compound & system & method & remark & initial-state O 1s binding-energy shift (relative to its element's mean in the defect-free film) [eV] & initial-state O 1s binding-energy shift (relative to the same atom without the defect) [eV] \\
\hline
amorphous oxide with a metal composition of In:Ga:Zn = 5:1:6 & O atom (bonded to 4 In; 2.96 Å from the defect) at interstitial H (charge -1; as H on metal; nearest metals In at 2.1 Å, In at 2.2 Å, In at 2.2 Å, In at 2.9 Å and Zn at 2.9 Å) & r²SCAN & not checked against measurements; a learned potential made the glass; usually not the lowest form at this charge; without the cell's charged background, about 0.2 eV higher per unit of positive charge; with the core hole its sign may differ & -0.02 & 0.01 \\
a-InGaZnO4 & O atom (bonded to 2 In and 1 Zn; 3.76 Å from the defect) at an O vacancy (charge 0; the missing O was bonded to 3 In and 1 Zn; nearest metals In at 1.5 Å, In at 2.0 Å, In at 2.4 Å, Zn at 2.5 Å and Zn at 3.1 Å) & r²SCAN & not checked against measurements; a learned potential made the glass; with the core hole its sign may differ & -0.62 & 0.00 \\
amorphous oxide with a metal composition of In:Ga:Zn = 4:2:3 & O atom (bonded to 2 In and 1 Zn; 3.55 Å from the defect) at interstitial H (charge +1; as a hydroxyl; nearest metals Zn at 2.4 Å, Zn at 2.5 Å, Ga at 2.6 Å, In at 2.7 Å and In at 2.8 Å) & r²SCAN & not checked against measurements; a learned potential made the glass; without the cell's charged background, about 0.2 eV higher per unit of positive charge; with the core hole its sign may differ & -0.59 & 0.03 \\
amorphous oxide with a metal composition of In:Ga:Zn = 3:1:1 & O atom (bonded to 3 In; 2.66 Å from the defect) at an O vacancy (charge 0; the missing O was bonded to 4 In; nearest metals In at 1.9 Å, In at 2.0 Å, In at 2.6 Å, In at 2.6 Å and In at 3.6 Å) & r²SCAN & not checked against measurements; a learned potential made the glass; with the core hole its sign may differ & -0.10 & 0.28 \\
amorphous oxide with a metal composition of In:Ga:Zn = 3:2:1 & O atom (of a hydroxyl; neighbours In at 2.07 Å (which has 5 O), In at 2.14 Å (6 O); H at 0.976 Å; 0.98 Å from the defect) at interstitial H (charge +1; as a hydroxyl; nearest metals In at 2.6 Å, Ga at 2.6 Å, In at 2.8 Å, In at 3.1 Å and In at 3.1 Å) & r²SCAN & not checked against measurements; a learned potential made the glass; includes a lasting rearrangement of the glass; without the cell's charged background, about 0.2 eV higher per unit of positive charge; with the core hole its sign may differ & 0.37 & -0.30 \\
amorphous Ga-Zn mixed oxide with a molar Ga-to-Zn ratio of 1:2 & O atom (bonded to 1 Ga and 2 Zn; to 1 Ga and 3 Zn without the defect; 3.19 Å from the defect) at an O vacancy holding two H (charge 0; as two H on metals; the missing O was bonded to 2 Ga and 1 Zn; nearest metals Ga at 1.8 Å, Zn at 2.0 Å, Zn at 2.5 Å, Zn at 2.6 Å and Zn at 3.5 Å) & r²SCAN & not checked against measurements; a learned potential made the glass; includes a lasting rearrangement of the glass; with the core hole its sign may differ & -0.47 & -0.39 \\
amorphous oxide with a metal composition of In:Ga:Zn = 10:1:1 & O atom (bonded to 4 In; 2.57 Å from the defect) at an O vacancy holding two H (charge 0; as two H on metals; the missing O was bonded to 2 In, 1 Ga and 1 Zn; nearest metals Ga at 2.2 Å, Zn at 2.2 Å, In at 2.2 Å, In at 2.3 Å and In at 3.6 Å) & r²SCAN & not checked against measurements; a learned potential made the glass; with the core hole its sign may differ & 0.27 & -0.21 \\
a-Ga2O3 & O atom (bonded to 3 Ga; 3.11 Å from the defect) at an O vacancy (charge +2; the missing O was bonded to 3 Ga; nearest metals Ga at 2.1 Å, Ga at 2.4 Å, Ga at 3.0 Å, Ga at 3.2 Å and Ga at 3.5 Å) & r²SCAN & not checked against measurements; a learned potential made the glass; the structure isn't a minimum in HSE06; includes a lasting rearrangement of the glass; without the cell's charged background, about 0.2 eV higher per unit of positive charge; with the core hole its sign may differ & 0.98 & 0.07 \\
amorphous oxide with a metal composition of In:Ga:Zn = 1:3:2 & O atom (bonded to 1 In, 1 Ga and 2 Zn; 2.98 Å from the defect) at an O vacancy holding two H (charge 0; as two H on metals; the missing O was bonded to 1 Ga and 3 Zn; nearest metals Ga at 1.8 Å, Zn at 2.0 Å, Zn at 2.2 Å, Zn at 2.2 Å and Ga at 3.0 Å) & r²SCAN & not checked against measurements; a learned potential made the glass; with the core hole its sign may differ & 0.03 & 0.20 \\
amorphous In-Ga-Zn oxide (In:Ga:Zn = 1:3:6) & O atom (bonded to 1 Ga and 3 Zn; 3.30 Å from the defect) at interstitial H (charge +1; as a hydroxyl; nearest metals Zn at 2.4 Å, Ga at 2.5 Å, Zn at 2.6 Å, Zn at 2.8 Å and Zn at 2.9 Å) & r²SCAN & not checked against measurements; a learned potential made the glass; without the cell's charged background, about 0.2 eV higher per unit of positive charge; with the core hole its sign may differ & 0.10 & -0.01 \\
amorphous In-Ga-Zn oxide (In:Ga:Zn = 1:4:1) & O atom (bonded to 2 Ga and 2 Zn; 2.66 Å from the defect) at an O vacancy holding one H (charge -1; as H on metal; the missing O was bonded to 3 Ga; nearest metals Ga at 1.8 Å, Ga at 2.0 Å, Ga at 2.3 Å, In at 2.8 Å and Ga at 2.9 Å) & r²SCAN & not checked against measurements; a learned potential made the glass; metals trap two of the electrons, and in HSE06 such forms are almost never as stable as charge +1; includes a lasting rearrangement of the glass; without the cell's charged background, about 0.2 eV higher per unit of positive charge; with the core hole its sign may differ & 0.43 & -0.12 \\
amorphous In-Zn mixed oxide with a molar In-to-Zn ratio of 1:5 & O atom (bonded to 4 Zn; 2.78 Å from the defect) at an O vacancy holding one H (charge -1; as H on metal; the missing O was bonded to 1 In and 3 Zn; nearest metals Zn at 1.8 Å, Zn at 2.2 Å, In at 2.3 Å, Zn at 2.5 Å and Zn at 3.1 Å) & r²SCAN & not checked against measurements; a learned potential made the glass; it may ionize in a larger cell; metals trap two of the electrons, and in HSE06 such forms are almost never as stable as charge +1; without the cell's charged background, about 0.2 eV higher per unit of positive charge; with the core hole its sign may differ & 0.20 & -0.17 \\